DFT results

Crystal	Space group	Functional	Atomic volume [A^3/atom]
VNi2Ir	Pmmn	r2SCAN	11.9